{"formula": "orthorhombic MoSeTe", "sg": "Pnnm, no. 58", "case": "ultrathin sheet, layer count 1", "xc": "LDA", "conduction band minimum below the vacuum level [eV]": 3.99}
{"formula": "monoclinic TeSe2", "sg": "C2, no. 5", "case": "ultrathin sheet, 5L", "xc": "r2SCAN+D3(BJ)+SOC", "conduction band minimum below the vacuum level [eV]": 4.09}
{"formula": "NaAg2TlSe2", "sg": "P-3m1", "case": "(11-20) surface, 8.9 Å film", "xc": "PBEsol", "conduction band minimum below the vacuum level [eV]": 3.77}
{"formula": "monoclinic Mg2Cd2STe3(010) surface", "sg": "Cm, no. 8", "case": "6.7 Å slab", "xc": "TASK", "conduction band minimum below the vacuum level [eV]": 2.50}
{"formula": "monoclinic Na2HOBr(010) surface", "sg": "P2_1/m, no. 11", "case": "7.4 Å slab", "xc": "LDA", "conduction band minimum below the vacuum level [eV]": 2.53}
{"formula": "Ba3IrO6", "case": "(010) film, about 12 Å thick (on the ordered crystal's own axes)", "xc": "HSE06", "remark": "not the ground state; doubtful", "conduction band minimum below the vacuum level [eV]": 3.42}
{"formula": "monoclinic Al2O3(110) surface", "sg": "C2/c, no. 15", "case": "9.3 Å slab", "xc": "LAK", "conduction band minimum below the vacuum level [eV]": 3.72, "experiment": "Al2O3 (phase not stated): electron affinity 1 eV"}
{"formula": "rhombohedral Al2PSb(11-20) surface", "sg": "R3m, no. 160", "case": "4.1 Å slab", "xc": "PBEsol", "conduction band minimum below the vacuum level [eV]": 3.83}
{"formula": "cubic K2NaCrH6(110) surface", "sg": "Fm-3m, no. 225", "case": "5.7 Å slab", "xc": "PBEsol", "conduction band minimum below the vacuum level [eV]": 1.82}
{"formula": "TiSn4S5Se5", "case": "ultrathin sheet", "xc": "HISS", "conduction band minimum below the vacuum level [eV]": 5.48}
{"formula": "orthorhombic ScIn2N3(010) surface", "sg": "Immm, no. 71", "case": "4.6 Å slab", "xc": "HSEsol", "conduction band minimum below the vacuum level [eV]": 3.16}
{"formula": "monoclinic Ga3AlBAs5(010) surface", "sg": "Cm, no. 8", "case": "7.7 Å slab", "xc": "r2SCAN+D3(BJ)", "conduction band minimum below the vacuum level [eV]": 4.18}
{"formula": "monoclinic AgMnBr3(010) surface", "sg": "C2/m, no. 12", "case": "12.2 Å slab", "xc": "r2SCAN", "conduction band minimum below the vacuum level [eV]": 4.01}
{"formula": "orthorhombic Cu2SiO3(110) surface", "sg": "Cmc2_1, no. 36", "case": "4.7 Å slab", "xc": "GAM", "conduction band minimum below the vacuum level [eV]": 4.45}
{"formula": "orthorhombic CsGaP(100) surface", "sg": "Immm, no. 71", "case": "3.8 Å slab", "xc": "LDA", "conduction band minimum below the vacuum level [eV]": 2.16}
{"formula": "tetragonal In2SnSe(110) surface", "sg": "I-42d, no. 122", "case": "9.0 Å slab", "xc": "r2SCAN", "conduction band minimum below the vacuum level [eV]": 3.86}
{"formula": "orthorhombic CuSbTe(100) surface", "sg": "Pnma, no. 62", "case": "12.8 Å slab", "xc": "PBEsol", "conduction band minimum below the vacuum level [eV]": 4.06}
{"formula": "tetragonal FrLiMgTe2(100) surface", "sg": "I-4m2, no. 119", "case": "13.9 Å slab", "xc": "HISS", "conduction band minimum below the vacuum level [eV]": 2.56}
{"formula": "Sb6S2Te7", "sg": "C2/m", "case": "(110) surface, 8.2 Å film", "xc": "HSE12", "conduction band minimum below the vacuum level [eV]": 4.23}
{"formula": "trirutile ZnTa2O6(001) surface", "case": "18.3 Å slab", "xc": "OFR2", "conduction band minimum below the vacuum level [eV]": 4.47}
{"formula": "trigonal SrGeTeO6(11-20) surface", "sg": "P312, no. 149", "case": "7.6 Å slab", "xc": "LDA", "conduction band minimum below the vacuum level [eV]": 5.29}
{"formula": "Hg2ZnTe3", "sg": "I-4m2", "case": "(100) surface, 6.7 Å film", "xc": "r2SCAN+D3(BJ)", "conduction band minimum below the vacuum level [eV]": 3.90}
{"formula": "monoclinic CaO2(010) surface", "sg": "C2/c, no. 15", "case": "8.9 Å slab", "xc": "WC", "conduction band minimum below the vacuum level [eV]": 0.86}
{"formula": "monoclinic Ga3Al2Sb5(100) surface", "sg": "C2, no. 5", "case": "4.8 Å slab", "xc": "HSE06", "conduction band minimum below the vacuum level [eV]": 4.46}
{"formula": "rhombohedral CdHgS2(10-10) surface", "sg": "R-3m, no. 166", "case": "7.1 Å slab", "xc": "PBEsol", "conduction band minimum below the vacuum level [eV]": 4.69}
{"formula": "rhombohedral InSbSnS(11-20) surface", "sg": "R3m, no. 160", "case": "9.5 Å slab", "xc": "r2SCAN+rVV10", "conduction band minimum below the vacuum level [eV]": 3.88}
{"formula": "VPtSe4", "case": "P replacing Se (P_Se) (site 3 of 4) in a sheet, P doping level: 12.5%", "xc": "PBEsol+SOC", "conduction band minimum below the vacuum level [eV]": 4.82}
{"formula": "tetragonal BeCd3Te4(100) surface", "sg": "I-42m, no. 121", "case": "12.5 Å slab", "xc": "PBEsol", "conduction band minimum below the vacuum level [eV]": 4.67}
{"formula": "trigonal CoS2O6F2", "sg": "P-3, no. 147", "case": "ultrathin sheet, layer count 1", "xc": "SOGGA", "conduction band minimum below the vacuum level [eV]": 5.46}
{"formula": "trigonal BeCdZnTe3(11-20) surface", "sg": "P3m1, no. 156", "case": "8.5 Å slab", "xc": "r2SCAN", "conduction band minimum below the vacuum level [eV]": 3.22}
{"formula": "Ta2VO6", "sg": "P-31m", "case": "(11-20) surface, 10.3 Å film", "xc": "HSE12s", "conduction band minimum below the vacuum level [eV]": 3.93}
{"formula": "rhombohedral RbBrF6(11-20) surface", "sg": "R-3m, no. 166", "case": "7.8 Å slab", "xc": "r2SCAN", "conduction band minimum below the vacuum level [eV]": 4.45}